First-principles data

monoclinic HfO2 (space group No. 14), La–Li defect pair (La_Hf–Li_i), charge +1, spin 1/2, about C1 symmetry, nucleus: O with 1 O at 2.13 Å and 4 Hf at 2.18 to 2.73 Å, with the most spin by PBEsol on HSE06 geometries → a_iso(¹⁷O) -47.9 MHz, ¹⁷O dipolar hyperfine coupling T (A∥ = a_iso + 2T) -77.1 MHz, eQV_zz/h at the ¹⁷O nucleus -6.92 MHz, net spin within the atom's Voronoi cell 0.485 electrons